According to r²SCAN, a niobium-on-titanium substitution in Sr3Ti2AlO9 [P-3m1, #164] (1 out of 6) has a density of states within about 0.4 eV of the Fermi level of 0.320 states/eV per atom.

At the HSE level, Pd7Ag6(10-11) [R-3m, #166] (13.3 Å thick) shows a work function of 4.49 eV.

According to GGA-PBEsol, Ba2CaAg2S4 [C2/m, #12] has a bulk modulus of 56 GPa.

According to r²SCAN, a neutral aluminum antisite on the arsenic site in InAlAsSb [P3m1, #156] (simulation box of 36 atoms) has a mean outward shift of the defect site's first shell of neighbours of 0.035 Å and a largest shift of a host atom of 0.145 Å.

According to r²SCAN, Na5HCl4(11-20) [R-3m, #166] (5.8 Å thick) has an ionization energy of 4.88 eV.

At the r²SCAN level, a manganese-on-scandium substitution in ScInTe3 [Cc, #9] (1 out of 6) (remark: doubtful: it includes the strain energy of another functional's geometry) shows a substitution energy of 2.86 eV.

According to r²SCAN, a gold-on-aluminum substitution in NiAs-type aluminum phosphide [P6_3/mmc, #194] (1 out of 18) has a lattice constant a of 3.594 Å, a lattice constant c of 5.746 Å, a mean distance from the doped site to its 6 nearest neighbours of 2.564 Å and a change in volume per atom of 0.875 %.

At the r²SCAN+D3(BJ)+SOC level, a cadmium-on-aluminum substitution (site 1 of 3) in PtCuAl6 [Pmmm, #47] (1 out of 24) shows a density of states within about 0.4 eV of the Fermi level of 0.349 states/eV per atom.

According to HSE, Ti4CrN5 [I4/mmm] (remark: not the ground state) has a net magnetic moment of 0.23 μB/atom.

According to DFT-LDA, Sc4RhPd3(110) [P4/mmm, #123] (11.3 Å thick) (remark: doubtful: it includes the strain energy of another functional's geometry) has a surface energy of 1.63 J/m2.

According to r²SCAN, Au3CuIn2Sn6(10-10) [P-3m1, #164] (11.4 Å thick) has a mean distance to the nearest neighbour of 2.766 Å, a distance between the film's outermost nuclei of 10.15 Å and a shortest distance between two atoms of 2.653 Å.

According to r²SCAN, Zr3TaN [Pm-3m, #221] has a lattice constant a of 4.493 Å, a density of 8.579 g/cm³, a mean distance to the nearest neighbour of 2.433 Å and a mean distance from Zr to its 2 nearest neighbours of 2.247 Å.

According to WC, W2RuNi2Si4 [P3m1, #156] (remark: doubtful: it includes the strain energy of another functional's geometry) has a formation energy of -0.11 eV/atom.

According to DFT-LDA, SnGe3(010) [Imm2, #44] (13.7 Å film with H-terminated surfaces) has a work function of 4.26 eV.

At the SevenNet-l3i5 (machine-learned potential) level, Pd2Ni6N(111) [Fm-3m, #225] (8.4 Å thick) shows a surface energy of 1.59 J/m2.

According to MACE-MPA-0 (machine-learned potential), CaP2 [P21/m] has a volume of 20.6 Å³/atom.